DFT results

With HSE06-D3(BJ)//r²SCAN+rVV10, we obtain for the etch step (*N)2(*NH)SiF + HF(g) → (*N)2SiF2 + *NH2 (HF breaking the Si-N back bond (to *NH), with a neighbouring group of the surface as the proton's relay) on amorphous Si3N4 with 4.3 NH2 and 4.3 NH per nm² (at the Si that starts bonded to F at 1.61, N at 1.70, N at 1.78 and N at 1.82 Å, whose 1.70 Å bond breaks, 1.16 nm² cell) (remark: not checked against measurements; one patch of a glass that a learned potential made; one site of one small amorphous model; other bonds change too; the surface is metastable, as it has a lower form) an E(product) − E(separated reactants) at the best site found of 1.23 eV.
With optB88-vdW//rev-vdW-DF2, we obtain for the step in which adsorbed MoO₂Cl₂ and adsorbed H react to give adsorbed MoO₂Cl and adsorbed HCl on Mo(321) (remark: this method puts whole depositions too far uphill) a reaction energy relative to isolated adsorbed species, without coadsorbate interactions of 2.13 eV.
With r²SCAN+rVV10, we obtain for the etch step *RuF4 + *F → RuF5(g) (the Ru is an adatom, and takes F from the terrace) on Ru(0001) with a terrace F coverage of 8.9 nm⁻² (A = 1.01 nm² per surface cell) (remark: not checked against measurements; its electronic state is in doubt) a reaction energy to the most stable adsorbed product state found of -0.17 eV.
With RPBE//rev-vdW-DF2, we obtain for the reaction (Cp)* → CHCHCHCHCH* on Rh(111) precovered with 3.0 I per nm² (lateral cell area: 1.01 nm²) (remark: not checked against measurements) a reaction energy relative to isolated adsorbed species, without coadsorbate interactions of 0.65 eV.
With rev-vdW-DF2, we obtain for the reaction WO2Cl2* + BH2* → WO2Cl* + BH2Cl* on W(110) (remark: this method puts whole depositions too far uphill; a pose with a barely broken bond is lower) a reaction energy relative to isolated adsorbed species, without coadsorbate interactions of 0.14 eV.
With r²SCAN+rVV10//rev-vdW-DF2, we obtain for the reaction CH3C(O)CC(CH3)O* → CH3CCC(CH3)O* + O* on Al-terminated RuAl(100) (remark: not checked against measurements) a reaction energy relative to isolated adsorbed species, without coadsorbate interactions of 0.63 eV.
With RPBE//rev-vdW-DF2, we obtain for the elementary step TiNCl₃* → TiCl₃* + N* over the TiN(100) facet terminated by both nitrogen and titanium (remark: this method puts whole depositions too far uphill) a reaction energy relative to isolated adsorbed species, without coadsorbate interactions of 2.46 eV.
Calculations on the reaction O-H* + HfI4 → O-HfI3* + HI on amorphous MoO₃ slab with a surface OH density of 4.1 per nm², modeling the native oxide on molybdenum (slab cell with a surface area of 1.46 nm²) with HSE06-D3(BJ)//r²SCAN+rVV10 (remark: not checked against measurements; a structure isn't fully relaxed; one patch of a glass that a learned potential made) yield an energy of the separated products relative to the separated reactants of -0.77 eV and a product desorption energy of 0.67 eV.
Calculations on HCHO(ads) → HCO(ads) + H(ads) on hexagonal MoSi₂(10-11) (Si termination) with rev-vdW-DF2 (remark: not checked against measurements) yield a reaction energy relative to isolated adsorbed species, without coadsorbate interactions of 0.09 eV.
Calculations on Rh(CH₂CHCH₂)(CH₂CHCH)* dissociation into Rh(CH₂CHCH₂)* and CH₂CHCH* on the Al/Rh-terminated RhAl(110) surface with r²SCAN+rVV10//rev-vdW-DF2 (remark: this method puts whole depositions too far uphill) yield a reaction energy relative to isolated adsorbed species, without coadsorbate interactions of 1.10 eV.
With r²SCAN+rVV10//rev-vdW-DF2, we obtain for the reaction Co(tmeda)(CH3)Cl* → Co(tmeda)Cl* + CH3* on Al/Co-terminated CoAl(110) (tmeda: tetramethylethylenediamine) (remark: this method puts whole depositions too far uphill; the energy of spin polarization is rev-vdW-DF2's; the slab's lower magnetic state isn't used) a reaction energy relative to isolated adsorbed species, without coadsorbate interactions of -0.77 eV.
With r²SCAN+rVV10, we obtain for the etch step (*Ge)SiCl3 + Cl(g) → *Ge• + SiCl4(g) (Cl• breaking the last Si-Ge back bond, from the Si side; once the site has reacted with 2 Cl2; Ge in place of three of the site's Si neighbours) on Si(100)-(2×1), with one Cl on each dimer atom (1.18 nm² cell) (remark: not checked against measurements; includes the strain of a crowded layer; other bonds change too; without the halogen atom's spin-orbit coupling) a net reaction energy including product desorption, relative to the separated reactants of -4.40 eV and a reaction energy from the separated reactants to the adsorbed products, before desorption of -4.72 eV.
With RPBE//rev-vdW-DF2, we obtain for NH* dissociation to H* and N* on the Ni(111) surface (remark: not checked against measurements) a reaction energy relative to isolated adsorbed species, without coadsorbate interactions of 0.35 eV.
With RPBE//rev-vdW-DF2, we obtain for the reaction TaNI* + H* → TaN* + HI* on N-terminated ε-TaN(10-11) (remark: this method puts whole depositions too far uphill) a reaction energy relative to isolated adsorbed species, without coadsorbate interactions of 2.57 eV.
Calculations on the etch step *AlCl + *OH + HF(g) + HF(g) → *AlCl-F + HF(g) + H2O(g) (HF turning OH into H2O, with a second HF as the proton's relay) on chlorinated α-Al₂O₃(0001) surface with 5.1 terminal Cl/nm² and 5.1 bridging OH/nm² (1.37 nm² slab model) with rev-vdW-DF2//r²SCAN+rVV10 (remark: not checked against measurements; the product is barely a minimum) yield a reaction energy from separated reactants to adsorbed products of 0.32 eV.
With r²SCAN+rVV10, we obtain for the reaction HfCp(NMe2)3 → C11H22HfN3* + H* (by C-H scission; HfCp(NMe2)3 = (cyclopentadienyl)tris(dimethylamido)hafnium) at a full inhibitor layer of 1,3-dimethylimidazol-2-ylidene (bound by IMe → C5H7N2* + ½ H2; 3.4 per nm²), less one molecule per cell, on bare Cu(111) (1.48 nm² cell) (remark: not checked against measurements; a product has no bond to the surface, and might desorb; the inhibitors move aside, over an unknown barrier) an energy of the adsorbed products relative to the separated reactants of 0.24 eV.
With RPBE//rev-vdW-DF2, we obtain for the reaction TiCl3* → TiCl2* + Cl* on Si-terminated C54-TiSi2(111) precovered with 13.2 Si per nm² (1.36 nm² cell) (remark: this method puts whole depositions too far uphill; the surface itself rearranges; an adsorbed state may be short-lived; the search may have missed a lower arrangement of the layer) a reaction energy relative to isolated adsorbed species, without coadsorbate interactions of -0.03 eV.
With RPBE//rev-vdW-DF2, we obtain for CH₃CC* → CH₃C* + C* on Ir(111) (remark: not checked against measurements) a reaction energy relative to isolated adsorbed species, without coadsorbate interactions of -0.67 eV.
Calculations on the reaction H* + H* → H2(g) (recombinative desorption) at two neighbouring rebonded atoms at a step's foot (Ge-H and Ge-H) on otherwise Cl-terminated Si(001)-(2×1) with rebonded SB steps (lateral cell area of 4.73 nm²) with HSE06-D3(BJ)//r²SCAN+rVV10 (remark: not checked against measurements; a state with two lone dangling bonds may have a lower, spin-polarized form) yield an energy of reaction to the separated products of 1.74 eV, a reaction energy, final state = products on the surface before desorption of 1.65 eV and an E_des of the gaseous product of 0.09 eV.
With optB88-vdW//rev-vdW-DF2, we obtain for the reaction Ni(Me-amd)* → Ni* + Me-amd* on Ni/Si-terminated NiSi(111) (Me-amd: N,N'-dimethylacetamidinate) (remark: this method puts whole depositions too far uphill) a reaction energy relative to isolated adsorbed species, without coadsorbate interactions of -0.06 eV.
With r²SCAN+rVV10//rev-vdW-DF2, we obtain for the reaction TiBr4* + AlCl3* → AlBrCl3* + TiBr3* on Al-terminated γ-TiAl(110) (remark: this method puts whole depositions too far uphill; the energy of spin polarization is rev-vdW-DF2's; the slab's lower magnetic state isn't used) a reaction energy relative to isolated adsorbed species, without coadsorbate interactions of 0.68 eV.
With HSE06-D3(BJ)//r²SCAN+rVV10, we obtain for the reaction Sb (second layer) + Si (top layer) → Sb (top layer) + Si (second layer) (direct exchange between the top two layers; the two bonded atoms swap places directly, with no adatom or vacancy to help) on adsorbate-free Si(001)-(2×1) strained biaxially by −1.5% in the surface plane (lateral cell area of 2.29 nm²) (remark: not checked against measurements; its electronic state is in doubt) a net energy change on reaction, ΔE of -1.20 eV.
With RPBE//rev-vdW-DF2, we obtain for CH₃N(CH₂)NH₂* → CH₃NCH₂* + NH₂* on the Mo/N-terminated β-Mo₂N(001) surface (remark: not checked against measurements) a reaction energy relative to isolated adsorbed species, without coadsorbate interactions of -1.83 eV.
Calculations on the reaction AlH2* → AlH* + H* on Al/Sc-terminated Al3Sc(111) with rev-vdW-DF2 (remark: this method puts whole depositions too far uphill) yield a reaction energy relative to isolated adsorbed species, without coadsorbate interactions of -0.07 eV.